Compound, Space group, System, Functional, Remark, Result
cubic BN, -, "Mg–H defect pair (Mg_B–H_i), charge +1, spin 1/2, about Cs symmetry, nucleus: H with 1 N at 1.00 Å, part of the defect, 3.92 Å from the atom with the most spin", HSE06, probably depends on the cell's size, ¹H principal hyperfine coupling constant (smallest in magnitude) 0.46 MHz; ¹H hyperfine parameter A_2 (principal values ordered by magnitude) -1.52 MHz; ¹H principal hyperfine coupling constant (largest in magnitude) -1.87 MHz
WZ Zn0.67Mg0.33O(0001) between (0001)-oriented zirconium plates with no voltage across them, -, "8 cation planes thick, ordered alloy with zigzag chains of the rarer cation, hcp Zr strained to fit the film, single domain", r2SCAN+rVV10, not checked against measurements, "lower principal misfit strain in the electrode fitted to the film (+ tensile, − compressive) 0.1 %; electrode ε_1 (higher principal value, matched to film, tensile +) 0.1 %"
Si(111):Br (1 Br per top Si), -, "etch step (*Si)3SiBr + HF(g) → (*Si)2SiBrF + *SiH (HF breaking the Si-Si back bond), 1.15 nm² cell", HSE06-D3(BJ)//r2SCAN+rVV10, r2SCAN+rVV10 missed its lab check on barriers; a higher saddle may lie on the way; other bonds change too; the product probably lies well above its usual form, "backward activation energy E_a,b 1.73 eV"
beta-Ga2O3, C2/m, "Al interstitial (Al_i), charge +3", HSE06, -, d_Al–O (2 nearest O) 1.79 Å; harmonic aluminum–oxygen stretch constant for the 2 closest oxygen atoms 11.8 eV/Å²; Al–O distance (3rd nearest O atom) 1.83 Å; Al–O bond-stretching force constant k (3rd closest O atom) 8.7 eV/Å²; 4th shortest Al–O interatomic distance 1.94 Å; bond-stretching force constant k between Al and its 4th closest O atom 2.1 eV/Å²
"indium gallium oxide (amorphous, 2 In per 1 Ga)", -, "O atom (bonded to 1 In and 2 Ga; 3.85 Å from the defect) at an O vacancy holding one H (charge -1; as H on metal; the missing O was bonded to 4 In; nearest metals In at 2.1 Å, In at 2.2 Å, In at 2.3 Å, In at 2.4 Å and Ga at 2.7 Å)", LAK on r2SCAN geometries, "such values missed their lab check; a learned potential made the glass; it may ionize in a larger cell; metals trap two of the electrons, and in HSE06 such forms are almost never as stable as charge +1", ¹⁷O quadrupolar coupling constant C_Q 4.40 MHz
bilayer of BiTeCl (Te-Bi-Cl from the bottom) on BiTeCl (Cl-Bi-Te from the bottom) in AcB CbA stacking, -, "sites lettered from the bottom, anions in capitals", rev-vdW-DF2, not checked against measurements, interlayer shear mode frequency in the rigid-layer approximation 11.9 1/cm; LB mode frequency (rigid-layer approximation) 24.4 1/cm
rutile O2Ti, P42/mnm, "Tc-on-Ti substitution (Tc_Ti), charge +1, spin 1, about C2 symmetry, nucleus: O with 1 Tc at 1.85 Å and 2 Ti at 2.08 Å, 1.85 Å from the atom with the most spin", r2SCAN on HSE06 geometries, -, ¹⁷O quadrupolar coupling constant C_Q 2.33 MHz; integrated spin magnetization in the atom's Voronoi volume 0.060 electrons
Ta-terminated (0001) face of θ-TaN, -, "ordered monolayer of the phosphonic acid C4H11O3P (R-PO(OH)2 → RPO3H* + ½ H2, R = butyl), 4.48 molecules per nm², 1 per cell", r2SCAN+rVV10 on rev-vdW-DF2 geometries, not checked against measurements, bare-surface work function Φ_0 5.25 eV
ferroelectric orthorhombic HfO2, -, "Al-on-Hf substitution (Al_Hf), net spin 1 μB at charge 0 and 0 μB at charge -1", r2SCAN + one-dimensional multiphonon theory with HSE06 coupling, "the same atoms are lower as another defect; from an extrapolated curve; near or past the s-wave limit, so it only shows fast capture; such values missed their lab check badly, and real capture can be far faster", σ_p(T = 300 K) for direct multiphonon capture of a hole at a defect of charge -1 7.1e-15 cm²
6-atom Sb cluster on TiN(111) capped by 1 ML F occupying the N sites of the following layer, -, "lowest form found, unreacted with the surface", r2SCAN+rVV10, this method missed its lab check; rests on an intact structure that is metastable against reacting with the surface; an idealized termination, island binding energy per atom with respect to well-separated adatoms (> 0 if bound) 2.18 eV; energy cost of splitting off one atom as an isolated adatom 2.66 eV
ZnInGaO4, R3m, "vacancy on Ga's site, ordered model, charge -3", PBEsol (partly with r2SCAN force constants) + T-matrix, "not checked against measurements; the defect's scattering is probably a little low; a charged defect's resonance can depend on the cell's size; the real, disordered material conducts heat much less well; a lower structure may have been missed; this charge state may not be the stable one", "minimum resonant phonon-scattering frequency, sharp or broad, from the phase shifts δ(ω) 2.2 THz"
reaction NiH(tmeda)Cl* + H* → Ni(tmeda)Cl* + H2* on Al-terminated Ni2Al3(10-11), -, tmeda: tetramethylethylenediamine, harmonic transition-state theory on r2SCAN+rVV10//rev-vdW-DF2, the same calculation in rev-vdW-DF2 missed its lab check on barriers, "base-10 logarithm of the per-site forward rate constant in s⁻¹ at 200 °C and unit coverages -1.9; base-10 logarithm of the per-site forward rate constant in s⁻¹ at 300 °C and unit coverages 0.8; base-10 logarithm of the per-site forward rate constant in s⁻¹ at 400 °C and unit coverages 2.7; log10 of the reverse rate constant in s⁻¹ at 300 °C, per site at unit coverages 5.6"